Simulation summary

Na2SrCoP2O8 (No. 14)
functional: r²SCAN
remark: the magnetic order is undecided
largest atomic moment: 2.60 μB
magnetisation: 0.00 T
lead of parallel spins over the best other order: -2 meV per magnetic atom

Mo2KO6 (No. 123)
functional: r²SCAN
formation energy: -2.15 eV per atom

RuMnCa2Ge2 (No. 129)
functional: r²SCAN
formation energy: -0.61 eV per atom

P4O9 (Cc)
functional: r2SCAN+D4
density: 2.55 g/cm³
energy above competing phases: 65 meV/atom